DFT results

crystal; case; method; remark; result
Ti–O bond-breaking reaction of Ti(OH)₃-OTi(OH)₃ (TiO₂ cluster model) in water with NH₂OH as the O-nucleophile; 3 further explicit waters, etchant at 1 mol/L, a path on which the metal first binds the new group; PBE0-D3(BJ)/SMD//B3LYP-D4; "this method missed its lab check; the change with temperature is unreliable; the metal has fewer neighbors than in many solids, so may react far more easily than its film; the metal may hold too few waters; ωB97M-V's barriers on metals are below measured ones; forms with a further bridge, which can be much lower, were left out"; log10 of the pseudo-first-order Eyring rate constant per bond in s⁻¹ at 80 °C and 1 mol/L etchant 4.7
exit-channel complex of the protolysis PtH₃F₃(g) + H₂(g) → PtH₄F₂(g) + HF(g); triplet; ωB97X-D3(BJ); -; "scissile Pt–F bond distance 3.50 Å; Mayer bond order (MBO) of the Pt–F bond cleaved during the reaction 0.05; length of the H-H bond cleaved in the reaction 3.25 Å; Mayer BO for the H-H bond that undergoes cleavage 0.00; separation of the platinum and hydrogen atoms between which the reaction forms a bond 1.62 Å; MBO of the Pt–H bond that forms in the reaction 0.74"
rhombohedral perovskite LaAlO₃; cerium dopant on an aluminum site (CeAl); DFT-HSE06; -; "Ce–O nearest-neighbour bond length for charge +1 2.11 Å; cerium displacement from the lattice site in the +1 charge state 0.00 Å; Ce–O nearest-neighbour bond length for charge 0 2.18 Å; cerium displacement from the lattice site in the 0 charge state 0.00 Å"
amorphous Ga2O3; "O atom (bonded to 3 Ga; 3.10 Å from the defect) at an O vacancy (charge +2; the missing O was bonded to 3 Ga; nearest metals Ga at 2.0 Å, Ga at 2.2 Å, Ga at 2.6 Å, Ga at 3.1 Å and Ga at 3.4 Å)"; HSE06 on r2SCAN geometries; "such values missed their lab check; a learned potential made the glass"; NQCC C_Q for ¹⁷O 6.11 MHz